DFT results

Q: What does PBE0-D3(BJ)/SMD//B3LYP-D4 give for hydrolysis of Ge(SiH₃)(OH)₂–SiH₃ (a cluster mimicking SiGe) at the Ge–Si bond promoted by HF(aq) (3 additional explicit water molecules, 1 M etchant, direct pathway without adduct formation) (remark: this method missed its lab check; ωB97M-V's barriers for Ge and SiGe are far above those from measured etch rates)?
A: The Gibbs energy barrier at 25 °C (largest rise from the reactants or any minimum reached first) is 154.5 kJ/mol and the log10 of the Eyring rate per bond in s⁻¹ (25 °C, 1 mol/L of etchant) is -14.3.

Q: What does PBEsol give for C at the 52.2° Σ75 (3 4̄ 0)/(2 1̄1 10) asymmetric GB in bcc Mo (minimum-energy arrangement found, solute density 5.37 atoms nm⁻²) (remark: not checked against measurements)?
A: The segregation energy from its most stable site in bulk Mo (negative if bound) (mean per solute atom) is -2.06 eV.

Q: What does LAK ΔSCF on r²SCAN geometries give for a Zn atom (neighbours O at 2.06, 2.08, 2.26 and 2.31 Å; H at 1.67 Å; nearest metal Zn at 3.14 Å; 1.67 Å from the defect) at an O vacancy holding two H (charge 0; as two H on metals; the missing O was bonded to 2 In and 2 Zn; nearest metals Zn at 1.8 Å, Zn at 2.0 Å, In at 2.2 Å, Ga at 3.4 Å and Ga at 3.5 Å) in amorphous InGaZnO4 (cooled at 270 K/ps) (remark: not checked against measurements; a learned potential made the glass; includes a lasting rearrangement of the glass)?
A: The core-level Zn 2p binding-energy shift (relative to its element's mean in the defect-free film) is 0.31 eV.

Q: What does LDA give for t-phase HfO₂ (space group P42/nmc) (εxx = εyy = +3% referred to the polar phase's (101) plane, this phase's own lowest-energy orientation) (remark: not checked against measurements; the tetragonal cell is distorted, and is tetragonal only on average)?
A: The mean optical permittivity is 5.11.

Task: estimate the HSE06 ΔSCF on r²SCAN+rVV10 geometries result for a C atom (in C9H24HfN3; bonded to 3 H and C; one of 3 alike) of the adsorbed product of the step Si-H* + Hf(NEtMe)4 → Si-Hf(NEtMe)3* + HNEtMe on Si₀.₅Ge₀.₅(100)-(2×1) slab whose dimer atoms each carry one H (coverage 0.82 × 10¹⁴ cm⁻²) (remark: its lab check passed, but had no case like this; one random arrangement of the alloy; the product may have lower forms).
Answer: core-level C 1s binding energy (from the vacuum level of the adsorbate-free surface, calibrated to one measured line) 289.86 eV

Task: estimate the PBE0-D3(BJ)//ωB97X-D3(BJ) result for the gas-phase dissociation BHCl2 → BHCl + Cl (remark: not checked against measurements).
Answer: bond dissociation energy at 0 K 5.17 eV

Task: estimate the PBE0-D4//rev-vdW-DF2 result for solid Ga(dmae)2Cl (molecular crystal, space group Pna21, 4 formula units per primitive cell, an ordered model of a disordered crystal) (remark: the same calculation in rev-vdW-DF2 missed its lab check on differences between like compounds; melting and decomposition are ignored; this method overstates metal-organics' vapor pressures, on average over tenfold).
Answer: log10 of the vapor pressure in Pa (25 °C) -0.6, log10 of the vapor pressure in Pa (75 °C) 1.8, log10 of the vapor pressure in Pa (125 °C) 3.5, log10 of the vapor pressure in Pa (175 °C) 4.8 and sublimation temperature at a vapor pressure of 1 Torr 357 K

Q: What does ωB97M-V//ωB97X-D3(BJ) give for the gas-phase ion-pair formation e⁻ + guan → (CH3)2CHNC(N(CH3)2)NC(CH3)2⁺ + H⁻ + e⁻ (parent molecule: the neutral radical of the N,N'-diisopropyl-2-dimethylamidoguanidinato ligand) (remark: not checked against measurements)?
A: The thermochemical threshold energy at 0 K is 7.55 eV.

Task: estimate the r²SCAN+rVV10 result for a free-standing (001) slab of polar orthorhombic (Pca21) Hf₀.₅Zr₀.₅O₂ with 6 cation layers (polar axis c, Hf and Zr in alternate planes, 1×2 cell, with 2 × (OH⁻ added on the positive face and H⁺ added on the negative face), doped with 2 Gd for Hf and 1 O vacancy per 53 Å² cell, dopants in the middle layers) (remark: not checked against measurements; the doped film is only metastable).
Answer: mean effective coordination number of Gd 7.05, mean bond length of Gd 2.319 Å, mean Bader charge of Gd 2.12 e, shortest distance from Gd to Gd 5.24 Å, shortest distance from Gd to O vacancy 3.20 Å and mean change in the bond vectors far from the dopants 0.09 Å

Task: estimate the ωB97X-D3(BJ) result for gaseous MoO2Cl(OH)⁺ (doublet, cation of: chloro(hydroxo)dioxomolybdenum).
Answer: lowest Hirshfeld spin population on one lone O on the central Mo 0.21, highest Hirshfeld spin population on one lone O on the central Mo 0.90, Hirshfeld spin population on the Cl atom -0.01 and Hirshfeld spin population on the hydroxo ligand -0.01

Task: estimate the ωB97X-D3(BJ) result for the initial complex formed by ScCl₃ and SiH₂Cl₂ en route to Sc(SiHCl₂)Cl₂ and HCl via gas-phase silylation (singlet state).
Answer: entropy at 298 K and 1 bar relative to the separated reactants -147.3 J/(mol K), Sc-Cl distance (additional bond between the two reactants) 2.57 Å, Sc-Cl Mayer bond order (additional bond between the two reactants) 0.40 and total Hirshfeld charge on the first reactant's atoms -0.26 e

Q: What does CCSD(T)//ωB97X-D3(BJ) give for the gas-phase dissociative ionization e⁻ + Ge(OMe)3 → Ge(OMe)2 + OCH3⁺ (rearranged) + 2 e⁻ (remark: not checked against measurements)?
A: The thermochemical threshold energy at 0 K is 8.69 eV.